| compound | space group | system | functional | local spin population from Voronoi analysis [electrons] |
|---|---|---|---|---|
| monoclinic HfO2 | P21/c | F on O's site next to Nb on Hf's site, charge +1, spin 1/2, on the O site with 3 Hf at a mean 2.08 Å, about C1 symmetry, nucleus: Hf with 7 O at 2.04 to 2.25 Å, 3.56 Å from the atom with the most spin | PBEsol on HSE06 geometries | 0.006 |
| 4H-SiC | P63mc | C on Si's site next to F on C's site, 4H polytype, charge 0, spin 1/2, on the hexagonal site of Si and the quasi-cubic site of C, about Cs symmetry, nucleus: C with 3 C at 1.57 Å, part of the defect and with the most spin | r2SCAN on HSE06 geometries | 0.606 |